According to r2SCAN+rVV10, S-covered ZrN(100) at a coverage of 7.2 S atoms/nm², starting from the clean surface (0.84 nm² cell) (remark: a rebuilt layer, which a real surface needn't reach; the slab may be too thin) has a back bonds broken per computational cell of 12. According to r2SCAN+rVV10, the initially bare monoclinic WO3 (001) surface at a HBr coverage of 5.5 nm⁻² (1.08 nm² cell) has a back bonds broken per computational cell of 0. According to r2SCAN+rVV10, the clean Ru(10-10) surface after uptake of 2.2 N atoms/nm² (0.92 nm² cell) (remark: r2SCAN+rVV10's magnetism here may be an artefact) has a back bonds broken per computational cell of 0. At the r2SCAN+rVV10 level, the clean Ta(110) surface after uptake of 1.1 O atoms/nm² (0.92 nm² cell) shows a back bonds broken per computational cell of 0. At the r2SCAN+rVV10 level, hydroxyl-terminated monoclinic-phase ZrO2(001) carrying 7.5 bridging OH groups per nm², after 0.9 OH groups per nm² were each replaced by one Cl (1.07 nm² cell) shows a back bonds broken per computational cell of 0. At the r2SCAN+rVV10 level, the dimer-reconstructed Ge(100)-(2×1) surface, each dimer atom capped by one H, after uptake of 3.1 HCl nm⁻² (1.28 nm² cell) (remark: a rebuilt layer, which a real surface needn't reach) shows a back bonds broken per computational cell of 5. At the r2SCAN+rVV10 level, the hydroxylated β-Ga2O3(010) surface (initially 5.8 terminal OH nm⁻² and 5.8 bridging OH nm⁻²) at an adsorbed HF coverage of 5.8 nm⁻² (1.37 nm² cell) (remark: the starting surface has a lower form) shows a back bonds broken per computational cell of 0. At the r2SCAN+rVV10 level, restructured bare β-Si3N4(0001) after 2 N → 3 O substitution at 4.0 nm⁻² (1.50 nm² cell) (remark: a rebuilt layer, which a real surface needn't reach) shows a back bonds broken per computational cell of 2. At the r2SCAN+rVV10 level, GeO2(110) (rutile, initially clean) + 0.9 HCl(ads) per nm² (1.07 nm² cell) (remark: sensitive to the slab's thickness) shows a back bonds broken per computational cell of 0. At the r2SCAN+rVV10 level, a rearranged form of fluorinated monoclinic HfO2(-111), with F, after adsorbing 0.8 HF per nm² (1.31 nm² cell) (remark: a rebuilt layer, which a real surface needn't reach) shows a back bonds broken per computational cell of 1. At the r2SCAN+rVV10 level, adatom–rest-atom Si(111)(2×2) dosed from the pristine state to 2.0 adsorbed HF per nm² (1.53 nm² cell) (remark: a rebuilt layer, which a real surface needn't reach) shows a back bonds broken per computational cell of 6. At the r2SCAN+rVV10 level, initially bare GaN(10-10), after replacing 3.0 N per nm² by 3 Br each (0.99 nm² cell) (remark: a rebuilt layer, which a real surface needn't reach) shows a back bonds broken per computational cell of 2. According to r2SCAN+rVV10, initially bare Ag(111), after adsorbing 1.2 F per nm² (0.86 nm² cell) has a back bonds broken per computational cell of 0. According to r2SCAN+rVV10, initially bare rutile SnO2(110), after replacing 0.8 O per nm² by 2 F each (1.29 nm² cell) (remark: sensitive to the slab's thickness) has a back bonds broken per computational cell of 0. According to r2SCAN+rVV10, initially bare diamond(100), with symmetric dimers (2×1), after adsorbing 11.9 Cl per nm² (1.01 nm² cell) (remark: r2SCAN+rVV10's magnetism here may be an artefact) has a back bonds broken per computational cell of 0. At the r2SCAN+rVV10 level, fluorinated MgO(111), with 13.1 bridging F per nm², after adsorbing 4.4 HF per nm² (0.92 nm² cell) (remark: a rebuilt layer, which a real surface needn't reach) shows a back bonds broken per computational cell of 16.